First-principles data

tetragonal LaCoIn5 (P4/mmm); hybrid DFT (HSE06); volume 23.3 Å³ per atom
hexagonal CaZrSe2 (P63/mmc); evGW0@r²SCAN; theoretical smallest direct gap 1.074 eV